bare (110)-oriented molybdenum surface, P atom (bonded to 4 Mo of the surface) of reacted PH3 (split into P (on Mo) and 3 × H (on Mo)), surface coverage 0.89 nm⁻²; PBEsol ΔSCF on r2SCAN+rVV10 geometries (remark: its lab check passed, but had no case like this; other products may be lower); BE(P 2p3/2) relative to the Fermi edge with single-line experimental calibration: 128.23 eV
bare InP(110), surface P atom (bonded to H and 3 In; 0.4 Å below the adsorbate-free surface's top heavy atom) beside reacted HCl (split into Cl (on In) and H (on P)), coverage 0.68 per nm²; PBEsol ΔSCF on r2SCAN+rVV10 geometries (remark: its lab check passed, but had no case like this; other products may be lower); binding energy Eb of the phosphorus 2p3/2 level with respect to the vacuum level of the surface without adsorbates (calibrated to one measured line): 134.28 eV; ΔEB(P 2p3/2) relative to the substrate line: 0.77 eV
amorphous SiO2 with 4.1 OH per nm², P atom (in a molecule with no bond to the surface; bonded to 3 O and C) of intact adsorbed BuPO3H2, coverage 0.69 per nm²; HSE06 ΔSCF on r2SCAN+rVV10 geometries (remark: its lab check passed, but had no case like this; one small patch, and a learned potential made the glass; the surface is metastable, as it has a lower form); binding energy Eb of the phosphorus 2p3/2 level with respect to the vacuum level of the surface without adsorbates (calibrated to one measured line): 139.52 eV
gaseous triethoxyphosphine (P(OEt)3), P atom (bonded to 3 O), isolated molecule; r2SCAN ΔSCF on r2SCAN+rVV10 geometries; EB(P 2p3/2) (E_vac = 0, calibrated to one experimental line): 137.93 eV; P 2p3/2 core-level shift with respect to P bound to 3 H atoms in gaseous PH3: 0.89 eV; P 2p3/2 CLS in the initial-state approximation, relative to P bonded to 3 H in an isolated PH3 molecule: 1.44 eV; screening term in ΔEB(P 2p3/2) relative to P bound to 3 H in PH3(g): -0.55 eV
bare Si(100) in the p(2×2) buckled-dimer reconstruction, P atom (bonded to 2 Si of the surface) of reacted PCl3 (split into P (on Si) and 3 × Cl (on Si)), surface coverage 0.85 nm⁻²; PBEsol ΔSCF on r2SCAN+rVV10 geometries (remark: its lab check passed, but had no case like this; other products may be lower); binding energy Eb of the phosphorus 2p3/2 level with respect to the vacuum level of the surface without adsorbates (calibrated to one measured line): 133.19 eV
bare (111)-oriented copper surface, P atom (bonded to 4 Cu of the surface) of reacted PCl3 (split into P (on Cu) and 3 × Cl (on Cu)), surface coverage 1.14 nm⁻²; r2SCAN ΔSCF on r2SCAN+rVV10 geometries (remark: its lab check passed, but had no case like this; other products may be lower); BE(P 2p3/2) relative to the Fermi edge with single-line experimental calibration: 127.75 eV
gaseous phosphorus pentafluoride (PF5), P atom (bonded to 5 F), gas phase, single molecule; HSE06 ΔSCF on r2SCAN+rVV10 geometries; EB(P 2p3/2) (E_vac = 0, calibrated to one experimental line): 144.67 eV; P 2p3/2 core-level shift with respect to P bound to 3 H atoms in gaseous PH3: 7.63 eV
gaseous phosphorus trifluoride (PF3), P atom (bonded to 3 F), gas phase, single molecule; PBEsol ΔSCF on r2SCAN+rVV10 geometries; EB(P 2p3/2) (E_vac = 0, calibrated to one experimental line): 141.62 eV; P 2p3/2 core-level shift with respect to P bound to 3 H atoms in gaseous PH3: 4.58 eV
pristine RuAl (110) facet, P atom (bonded to 3 Cl, and to Ru of the surface) of intact adsorbed PCl3, surface coverage 1.00 nm⁻²; PBEsol ΔSCF on r2SCAN+rVV10 geometries (remark: its lab check passed, but had no case like this; at best metastable, as a reacted form is lower); BE(P 2p3/2) relative to the Fermi edge with single-line experimental calibration: 131.50 eV
bare Al(111), P atom (bonded to 3 H, and to Al of the surface) of intact adsorbed PH3, coverage 0.91 per nm²; PBEsol ΔSCF on r2SCAN+rVV10 geometries (remark: its lab check passed, but had no case like this); BE(P 2p3/2) relative to the Fermi edge with single-line experimental calibration: 131.27 eV
bare Ru(0001), P atom (bonded to 3 Ru of the surface) of reacted PCl3 (split into P (on Ru) and 3 × Cl (on Ru)), coverage 0.99 per nm²; r2SCAN ΔSCF on r2SCAN+rVV10 geometries (remark: its lab check passed, but had no case like this; other products may be lower); BE(P 2p3/2) relative to the Fermi edge with single-line experimental calibration: 128.17 eV
gaseous tris(dimethylamino)phosphine (P(NMe2)3), P atom (bonded to 3 N), gas phase, single molecule; PBEsol ΔSCF on r2SCAN+rVV10 geometries; EB(P 2p3/2) (E_vac = 0, calibrated to one experimental line): 136.33 eV; P 2p3/2 core-level shift with respect to P bound to 3 H atoms in gaseous PH3: -0.71 eV
clean (001) face of TiSi2 in the C54 structure, P atom (bonded to 3 H, and to Ti of the surface) of intact adsorbed PH3, surface coverage 0.64 nm⁻²; RPBE ΔSCF on r2SCAN+rVV10 geometries (remark: its lab check passed, but had no case like this; the thin slab distorts; the surface is metastable, as it has a lower form; at best metastable, as a reacted form is lower); BE(P 2p3/2) relative to the Fermi edge with single-line experimental calibration: 131.05 eV